DFT results

(100)-oriented tetragonal STe2Zn3 surface (I-4m2), thickness t = 4.2 Å by HSE06 hybrid DFT -> ionization energy 5.8 eV
(10-10)-oriented wurtzite indium arsenide surface (P63mc), thickness t = 11.1 Å by DFT-LDA -> ionization energy 5.0 eV [experiment: InAs (F-43m): ionisation energy = 5.3 eV (photoemission threshold)]
monoclinic SbPO4 (antimony phosphate) (P21/m), (010) surface, thickness t = 14.6 Å by PBE+D3 -> ionization energy 6.8 eV
(100)-oriented tetragonal ordered Hf0.5Zr0.5O2 surface (I-4m2), thickness t = 8.0 Å by HSE06@PBE -> ionization energy 8.0 eV
BaCdSbF (P4/nmm), (100) surface, 9.3 Å film by PBE+D3(BJ) -> ionization energy 3.2 eV
In2SeS (P3m1), sheet, 4 layers by PBE+D3(BJ) (remark: doubtful) -> ionization energy 5.5 eV
(100)-oriented orthorhombic magnesium silicon nitride surface, thickness t = 13.2 Å by PBE0@PBE -> ionization energy 6.1 eV
InGaN2 (R3m), (11-20) surface, 10.2 Å film by HSE06@PBE -> ionization energy 6.1 eV